First-principles data

CHCF2_ads on iridium (111) | rev-vdW-DF2 | net Bader charge on the adsorbate: -0.41 e | work function change on adsorption (one adsorbate per 1.03 nm²): 0.18 eV | highest harmonic wavenumber of the adsorbate: 2962 cm-1